compound; system; functional; remark; magnitude of the difference between its faces' vacuum levels [eV]
a free-standing (100) film of 6 cation layers cut from polar orthorhombic (Pca21) HfO2; polar axis c, with 1 H2O taken up on each face per 25 Å² cell; LDA on r2SCAN+rVV10 geometries; "not checked against measurements; sensitive to the arrangement of H"; 0.00
freestanding ZrO2 membrane with (111) faces and 5 cation layers, derived from the centrosymmetric Pbcn polymorph; indexed on a 5.0 × 5.6 × 5.2 Å cell, with 1 HF taken up on each face per 48 Å² cell; LDA on r2SCAN+rVV10 geometries; "not checked against measurements; the Pbcn crystal isn't quite a minimum; it may have no barrier to the lower form; sensitive to the arrangement of H; only metastable"; 0.00
vacuum-separated Hf0.5Zr0.5O2 (110) slab containing 8 cation layers and constructed from the monoclinic structure (space group P21/c); Hf and Zr in alternate planes, with 3 H2O taken up on each face per 38 Å² cell; LDA on r2SCAN+rVV10 geometries; "not checked against measurements; sensitive to the arrangement of H"; 0.08